Simulation summary

## amorphous SiO2 with 4.1 OH per nm², reaction O-H* + O-Mg(EtCp)* → (O)2Mg* + EtCpH (later ligand exchange; following O-H* + Mg(EtCp)2 → O-Mg(EtCp)* + EtCpH; the grafted Mg is bonded to one O and one OH of the surface), 1.45 nm² cell
r2SCAN+rVV10 results
remark: not checked against measurements; one patch of a glass that a learned potential made
reaction energy (to the separated products): 2.14 eV
reaction energy (to the separated products, at the best site found): 1.64 eV
reaction energy (to the adsorbed products, before desorption): 0.07 eV
desorption energy of the gaseous product: 2.06 eV

## reaction cyclo[CCHCHCHCH]* → CHCHCHCHC* on Si-terminated hexagonal MoSi2(10-11)
r2SCAN+rVV10//rev-vdW-DF2 results
remark: not checked against measurements
reaction energy (each species adsorbed separately): -0.27 eV

## reaction Sc(CH3NCH2)(N(CH3)2)* → Sc(N(CH3)2)* + CH3NCH2* on Sc/Si-terminated ScSi(010) (axes c < a < b)
optB88-vdW//rev-vdW-DF2 results
remark: this method puts whole depositions too far uphill
reaction energy (each species adsorbed separately): 1.68 eV

## SiI₄* → SiI₃* + I* on the Si-terminated Mo₅Si₃(110) surface
RPBE//rev-vdW-DF2 results
remark: not checked against measurements
reaction energy (each species adsorbed separately): -0.38 eV